{"compound": "a-InGaO (In:Ga = 3:1)", "system": "O atom (bonded to 1 In and 2 Ga at 1.90 to 2.12 Å), defect-free, quenched sample 1", "method": "HSE06 on r²SCAN geometries", "remark": "such values missed their lab check; a learned potential made the glass", "¹⁷O quadrupole coupling C_Q (eQV_zz/h) [MHz]": 4.90}
{"compound": "amorphous InGaZnO4 with a low mass density of 5.53 g cm⁻³", "system": "O atom (bonded to 1 In and 2 Zn; 3.31 Å from the defect) at an O vacancy (charge 0; the missing O was bonded to 1 In, 2 Ga and 1 Zn; nearest metals Ga at 1.7 Å, Zn at 1.8 Å, In at 2.4 Å, Ga at 2.5 Å and Ga at 3.4 Å)", "method": "r²SCAN", "remark": "such values missed their lab check; a learned potential made the glass", "¹⁷O quadrupole coupling C_Q (eQV_zz/h) [MHz]": 4.93, "asymmetry parameter η of the electric field gradient tensor": 0.29}
{"compound": "amorphous InGaZnO_x (In/Ga/Zn molar ratio 5/1/6)", "system": "O atom (neighbours In at 2.09 Å (which has 4 O), In at 2.31 Å (4 O), In at 2.31 Å (6 O), In at 2.43 Å (6 O); 2.53 Å from the defect) at an O vacancy holding one H (charge +1; as H on metal; the missing O was bonded to 2 In and 2 Zn; nearest metals Zn at 1.9 Å, In at 2.0 Å, In at 2.2 Å, Zn at 2.4 Å and Zn at 3.0 Å)", "method": "HSE06 on r²SCAN geometries", "remark": "such values missed their lab check; a learned potential made the glass; the sign means little, as η is near 1", "¹⁷O quadrupole coupling C_Q (eQV_zz/h) [MHz]": 2.44, "asymmetry parameter η of the electric field gradient tensor": 0.93}
{"compound": "amorphous InGaZnO_x (In/Ga/Zn molar ratio 2/1/1)", "system": "O atom (bonded to 3 In and 1 Zn; to 2 In and 1 Zn without the defect; 3.43 Å from the defect) at an O vacancy holding one H (charge +1; as H on metal; the missing O was bonded to 1 Ga and 2 Zn; nearest metals Ga at 1.9 Å, Zn at 2.0 Å, Zn at 2.8 Å, Zn at 3.0 Å and Zn at 3.3 Å)", "method": "r²SCAN", "remark": "such values missed their lab check; a learned potential made the glass", "¹⁷O quadrupole coupling C_Q (eQV_zz/h) [MHz]": -1.51, "asymmetry parameter η of the electric field gradient tensor": 0.69}
{"compound": "amorphous InGaZnO_x (In/Ga/Zn molar ratio 4/2/3)", "system": "O atom (bonded to 2 In, 1 Ga and 1 Zn; 3.67 Å from the defect) at interstitial H (charge -1; as a hydroxyl; nearest metals Zn at 2.5 Å, Zn at 2.5 Å, In at 2.6 Å, In at 2.9 Å and In at 3.0 Å)", "method": "r²SCAN", "remark": "such values missed their lab check; a learned potential made the glass; it may ionize in a larger cell; metals trap two of the electrons, and in HSE06 such forms are almost never as stable as charge +1", "¹⁷O quadrupole coupling C_Q (eQV_zz/h) [MHz]": 2.27, "asymmetry parameter η of the electric field gradient tensor": 0.26}
{"compound": "amorphous In-Ga-Zn oxide (In:Ga:Zn = 3:1:1)", "system": "O atom (bonded to 2 In and 1 Ga; 2.88 Å from the defect) at an O vacancy holding two H (charge +2; as one H on metal and a hydroxyl; the missing O was bonded to 2 In and 2 Zn; nearest metals In at 2.0 Å, Zn at 2.2 Å, In at 2.4 Å, Zn at 2.7 Å and Zn at 3.1 Å)", "method": "LAK on r²SCAN geometries", "remark": "such values missed their lab check; a learned potential made the glass", "¹⁷O quadrupole coupling C_Q (eQV_zz/h) [MHz]": 3.97}
{"compound": "amorphous InGaZnO_x (In/Ga/Zn molar ratio 1/1/2)", "system": "O atom (bonded to 3 In and 1 Zn; 3.89 Å from the defect) at interstitial H (charge +1; as a hydroxyl; nearest metals Zn at 2.5 Å, Zn at 2.6 Å, In at 2.7 Å, In at 2.8 Å and Ga at 2.9 Å)", "method": "r²SCAN", "remark": "such values missed their lab check; a learned potential made the glass; includes a lasting rearrangement of the glass", "¹⁷O quadrupole coupling C_Q (eQV_zz/h) [MHz]": -2.94, "asymmetry parameter η of the electric field gradient tensor": 0.41}
{"compound": "amorphous In-Ga-Zn oxide (In:Ga:Zn = 1:2:1)", "system": "O atom (bonded to 1 In and 2 Ga; 3.79 Å from the defect) at an O vacancy (charge +2; the missing O was bonded to 3 Ga; nearest metals Ga at 2.5 Å, Ga at 2.7 Å, Ga at 3.3 Å, Zn at 3.3 Å and Zn at 3.4 Å)", "method": "LAK on r²SCAN geometries", "remark": "such values missed their lab check; a learned potential made the glass; includes a lasting rearrangement of the glass; the sign means little, as η is near 1", "¹⁷O quadrupole coupling C_Q (eQV_zz/h) [MHz]": 5.00}
{"compound": "amorphous In-Ga-Zn oxide (In:Ga:Zn = 2:1:2)", "system": "O atom (bonded to 2 In and 2 Zn at 2.02 to 2.19 Å), defect-free, quenched sample 2", "method": "LAK on r²SCAN geometries", "remark": "such values missed their lab check; a learned potential made the glass", "¹⁷O quadrupole coupling C_Q (eQV_zz/h) [MHz]": 3.24}
{"compound": "amorphous In-Ga-Zn oxide (In:Ga:Zn = 2:2:1)", "system": "O atom (bonded to 2 In and 1 Ga at 1.89 to 2.09 Å), defect-free, quenched sample 2", "method": "r²SCAN with semicore states", "remark": "such values missed their lab check; a learned potential made the glass", "¹⁷O quadrupole coupling C_Q (eQV_zz/h) [MHz]": 6.02}
{"compound": "amorphous In-Ga-Zn oxide (In:Ga:Zn = 3:2:1)", "system": "O atom (bonded to 2 Ga; 2.80 Å from the defect) at an O vacancy holding two H (charge 0; as two H on metals; the missing O was bonded to 2 In, 1 Ga and 1 Zn; nearest metals Zn at 1.9 Å, Ga at 2.1 Å, In at 2.5 Å, In at 3.1 Å and In at 3.6 Å)", "method": "LAK on r²SCAN geometries", "remark": "such values missed their lab check; a learned potential made the glass", "¹⁷O quadrupole coupling C_Q (eQV_zz/h) [MHz]": 4.42}
{"compound": "amorphous Ga2O3", "system": "O atom (bonded to 3 Ga; 3.38 Å from the defect) at interstitial H (charge +1; as a hydroxyl; nearest metals Ga at 2.5 Å, Ga at 2.6 Å, Ga at 2.9 Å, Ga at 3.0 Å and Ga at 3.3 Å)", "method": "LAK on r²SCAN geometries", "remark": "such values missed their lab check; a learned potential made the glass", "¹⁷O quadrupole coupling C_Q (eQV_zz/h) [MHz]": 5.77}
{"compound": "a-InZnO (In:Zn = 1:1)", "system": "O atom (bonded to 3 In and 1 Zn; to 2 In and 1 Zn without the defect; 3.03 Å from the defect) at interstitial H (charge -1; as a hydroxyl; nearest metals In at 2.6 Å, In at 2.6 Å, Zn at 2.7 Å, In at 2.7 Å and In at 2.9 Å)", "method": "LAK on r²SCAN geometries", "remark": "such values missed their lab check; a learned potential made the glass; it may ionize in a larger cell; metals trap two of the electrons, and in HSE06 such forms are almost never as stable as charge +1", "¹⁷O quadrupole coupling C_Q (eQV_zz/h) [MHz]": 1.68}
{"compound": "a-InGaO (In:Ga = 1:1)", "system": "O atom (bonded to 1 In and 2 Ga; to 2 In and 2 Ga without the defect; 2.96 Å from the defect) at an O vacancy holding one H (charge +1; as H on metal; the missing O was bonded to 1 In and 2 Ga; nearest metals Ga at 1.8 Å, Ga at 2.2 Å, In at 2.5 Å, Ga at 2.8 Å and In at 3.6 Å)", "method": "LAK on r²SCAN geometries", "remark": "such values missed their lab check; a learned potential made the glass", "¹⁷O quadrupole coupling C_Q (eQV_zz/h) [MHz]": 4.79}
{"compound": "amorphous In-Ga-Zn oxide (In:Ga:Zn = 1:1:4)", "system": "O atom (neighbours Zn at 2.01 Å (which has 4 O), Zn at 2.02 Å (4 O), Zn at 2.05 Å (4 O), Zn at 2.07 Å (4 O); 1.93 Å from the defect) at an O vacancy (charge +2; the missing O was bonded to 4 Zn; nearest metals Zn at 2.0 Å, Zn at 2.1 Å, Zn at 2.2 Å, Zn at 2.8 Å and Zn at 3.3 Å)", "method": "HSE06 on r²SCAN geometries", "remark": "such values missed their lab check; a learned potential made the glass", "¹⁷O quadrupole coupling C_Q (eQV_zz/h) [MHz]": 1.21, "asymmetry parameter η of the electric field gradient tensor": 0.62}
{"compound": "amorphous Ga-Zn oxide (Ga:Zn = 2:1)", "system": "O atom (bonded to 3 Ga; 2.90 Å from the defect) at an O vacancy (charge 0; the missing O was bonded to 2 Ga and 2 Zn; nearest metals Ga at 1.4 Å, Ga at 1.6 Å, Zn at 2.1 Å, Zn at 2.6 Å and Ga at 3.4 Å)", "method": "LAK on r²SCAN geometries", "remark": "such values missed their lab check; a learned potential made the glass", "¹⁷O quadrupole coupling C_Q (eQV_zz/h) [MHz]": 5.10}